Calculated properties

Al$_2$O$_3$ (amorphous, bare surface), surface Al atom (bonded to 4 O, and to Cl of the adsorbate; 1.0 Å below the adsorbate-free surface's top heavy atom) beside reacted ZrCl4 (split into Cl3Zr (on Al and O) and Cl (on Al)), adsorbed at a surface density of 0.90 × 10¹⁴ per cm² by HSE06 ΔSCF on r²SCAN+rVV10 geometries (remark: its lab check passed, but had no case like this; one small patch, and a learned potential made the glass; its calibration, in a metal, may not carry over; other products may be lower) -> binding energy E$_b$ of the aluminum 2p3/2 level with respect to the vacuum level of the surface without adsorbates (calibrated to one measured line) 80.31 eV
BN (1 0 0) surface (F$\bar{4}$3m), 18.0 Å thick slab, stepped cleavage, 5.11 × 5.11 Å surface cell, B atom 1.24 Å below the topmost atom by r2SCAN (remark: may depend on the slab's thickness) -> Bader charge 2.25 e, nearest B–N separation 1.492 Å